formula; symmetry; system; theory; remark; result
CH3F2NOS; P-1, triclinic; 1 GPa; r2SCAN+D3(BJ); -; wavenumber of the lowest-lying optical phonon at the Brillouin zone centre (negative if imaginary) 40.98 cm-1
Al1 Ru2 Y3; P4/mmm, tetragonal; -; r2SCAN; -; wavenumber of the lowest-lying optical phonon at the Brillouin zone centre (negative if imaginary) 76.10 cm-1
Pt2 Se5 Te1 V1; Cm, monoclinic; -; PBEsol; -; wavenumber of the lowest-lying optical phonon at the Brillouin zone centre (negative if imaginary) 79.56 cm-1
Fe6 Pd1; C2/m, monoclinic; -; EAM (force field); -; wavenumber of the lowest-lying optical phonon at the Brillouin zone centre (negative if imaginary) 130.8 cm-1
Ac1 Cs1 Se2; P63/mmc, hexagonal; -; SevenNet-l3i5 (machine-learned potential); -; wavenumber of the lowest-lying optical phonon at the Brillouin zone centre (negative if imaginary) 19.90 cm-1
RbCoC4O4; I-4; -; PET-OMat-S (machine-learned potential); -; wavenumber of the lowest-lying optical phonon at the Brillouin zone centre (negative if imaginary) 56.81 cm-1
Br6 Hf1 Sn1; C2/m, monoclinic; -; vdW-DF; -; wavenumber of the lowest-lying optical phonon at the Brillouin zone centre (negative if imaginary) 17.80 cm-1
Nb3Ta2W3; Immm; -; PBEsol; -; wavenumber of the lowest-lying optical phonon at the Brillouin zone centre (negative if imaginary) 85.52 cm-1
C10H10Br4N2Pt; C2/m, monoclinic; -; PET-MAD-S 1.6+D3(BJ) (machine-learned potential); -; wavenumber of the lowest-lying optical phonon at the Brillouin zone centre (negative if imaginary) 46.58 cm-1
Ag2 Pd3 Sb1; Cmmm, orthorhombic; -; PBEsol; doubtful: it relaxed to a cell whose proportions differ from the given one's by over 8%; wavenumber of the lowest-lying optical phonon at the Brillouin zone centre (negative if imaginary) 87.89 cm-1
Cu8 V1; I4/mmm, tetragonal; -; PBEsol; not the ground state; wavenumber of the lowest-lying optical phonon at the Brillouin zone centre (negative if imaginary) 138.9 cm-1
Hf2 Ru1 Ta1; P4/mmm, tetragonal; -; MACE-MPA-0 (machine-learned potential); -; wavenumber of the lowest-lying optical phonon at the Brillouin zone centre (negative if imaginary) 85.12 cm-1
Cl6 Ge1 Sr1; Fm-3m, cubic; -; PBEsol+D3(BJ)-ATM; -; "wavenumber of the lowest-lying optical phonon at the Brillouin zone centre (negative if imaginary) -57.79 cm-1; average electronic part of the relative permittivity 2.850; orientationally averaged refractive index in the long-wavelength limit 1.688; birefringence (ne − no) 0.000"
Sn4S3Te; Cmmm; -; PET-MAD-S 1.6 (machine-learned potential); -; wavenumber of the lowest-lying optical phonon at the Brillouin zone centre (negative if imaginary) -116.1 cm-1
Au3 S3 Ta1 Te1; R3m, rhombohedral; -; r2SCAN; -; wavenumber of the lowest-lying optical phonon at the Brillouin zone centre (negative if imaginary) 15.64 cm-1
In6 N1 P2 Sn6; C2/m, monoclinic; -; PET-OMat-S (machine-learned potential); -; wavenumber of the lowest-lying optical phonon at the Brillouin zone centre (negative if imaginary) -153.0 cm-1